When a surface Ru atom (bonded to 9 Ru, and to N of the adsorbate; 1.1 Å below the adsorbate-free surface's top heavy atom) beside intact adsorbed imidazole on O(2×2)/Ru(0001) surface with hcp-site O at 1/4 ML coverage (θ = 0.99 nm⁻²) is calculated with PBEsol ΔSCF on r2SCAN+rVV10 geometries (remark: its lab check passed, but had no case like this), the Ru 3d5/2 core-electron binding energy (CEBE) from E_F on a scale anchored to one measured line is 279.77 eV and the Ru 3d5/2 binding energy shift relative to the substrate peak is -0.23 eV.

When a Ti-for-Si substitution neighboring a N monovacancy in beta-Si3N4 (charge 0, spin 1/2, on the N site with 3 Si at a mean 1.73 Å, about Cs symmetry, nucleus: Si with 4 N at 1.71 to 1.74 Å, 3.17 Å from the atom with the most spin, mean of 2 alike) is calculated with DD-PBE0 on HSE06 geometries, the integrated spin magnetization in the atom's Voronoi volume is 0.001 electrons.

We ran ωB97M-V//ωB97X-D3(BJ) on the O⁻ + BCl⁺ ion-pair channel of gas-phase BOCl under electron impact (remark: not checked against measurements) and found that its minimum energy thermochemically required for the reaction at 0 K is 16.65 eV.

When a Ta-for-Si substitution in zinc-blende SiGe (chemically ordered alloy, most stable configuration at every charge state) is calculated with HSE06 hybrid DFT (remark: not checked against measurements), the Fermi level above E_V at which the stable charge state changes between 0 and -1, for a hydrostatic volume change of -1.5% is 0.630 eV, the Fermi level above E_V at which the stable charge state changes between 0 and -1, for a hydrostatic volume change of +1.5% is 0.624 eV, the thermodynamic transition level 0/-1 above the valence band edge for -2% biaxial strain on (001), in the most stable defect orientation is 0.604 eV, the thermodynamic transition level 0/-1 above the valence band edge for +2% biaxial strain on (001), in the most stable defect orientation is 0.499 eV, the (0/-1) charge transition level above the VBM at -1% strain under uniaxial stress along [110], most favorable defect orientation is 0.576 eV and the (0/-1) charge transition level above the VBM at +1% strain under uniaxial stress along [110], most favorable defect orientation is 0.594 eV.

When H in an interstitial position neighboring H in an interstitial position in 2H-AlN (charge -1, spin 1/2, about C3v symmetry, nucleus: Al with 4 N at 1.87 to 1.90 Å, 3.67 Å from the atom with the most spin, mean of 3 alike) is calculated with DD-PBE0 on HSE06 geometries (remark: this charge is never the stable one), the ²⁷Al nuclear quadrupole coupling constant (NQCC) is -1.31 MHz and the integrated spin magnetization in the atom's Voronoi volume is 0.003 electrons.

When the gas-phase dissociation ZnEtF⁺ → ZnF⁺ + C2H5 is calculated with ωB97M-V//ωB97X-D3(BJ) (remark: not checked against measurements), the dissociation energy (T = 0 K) is 2.60 eV.

We ran r2SCAN-D4//PBE0-D3(BJ) on the gas-phase reaction Hf(NiPr2)(OMe)3 → Hf(NHiPr)(OMe)3 + propene (remark: not checked against measurements) and found that its one-step activation enthalpy at 298 K is 271.2 kJ/mol.

We ran r2SCAN meta-GGA on a C-on-Si antisite defect in 4H-SiC (4H polytype, charge 0, on the Si site with 4 C at 1.88 to 1.89 Å, atom: Si with 4 C at 1.88 Å, 5.1 Å from the defect) and found that its net Bader charge on Si in the ground state is 2.75 e and its Δq_Bader(Si) relative to the pristine bulk is 0.01 e.